{"compound": "H-covered Si(100)-(2×1) at 1 ML (one H per dimer atom)", "system": "reaction Si-H* + Zr(NMe2)4 → Si-Zr(NMe2)3* + HNMe2 (ligand exchange on a hydrogen-ended surface), 1.18 nm² cell", "method": "rev-vdW-DF2//r²SCAN+rVV10", "remark": "not checked against measurements", "adsorption energy before reaction (negative if bound) [eV]": -0.63, "reaction energy (from the separated reactants to the separated products) [eV]": -0.21, "reaction energy (from the separated reactants to the adsorbed products, before desorption) [eV]": -0.66, "desorption energy of the gaseous product [eV]": 0.44}